Computed values

Calculations on MgHg5Se2Te4 (P3m1) with DFT-PBEsol yield an atomic volume of 32.4 Å^3/atom.

With PBEsol+SOC, we obtain for YPdZnGe2 (I-4m2) a density of electronic states g(E) within roughly 0.2 eV on either side of the Fermi level of 0.209 states/eV per atom.